Computed values

Crystal & Space group & Case & Method & Remark & Isotropic ⁶⁹Ga hyperfine coupling a [MHz] & Axial ⁶⁹Ga hyperfine coupling b (A∥ = a + 2b) [MHz] \\
\hline
wurtzite GaN & P63mc & Mn on Ga's site next to P on N's site, charge +1, spin 3/2, about Cs symmetry, nucleus: Ga with 4 N at 1.92 to 1.98 Å, 2.89 Å from the atom with the most spin, mean of 2 alike & PBEsol on HSE06 geometries & the isotropic part lacks core polarization & 17.5 & 1.43 \\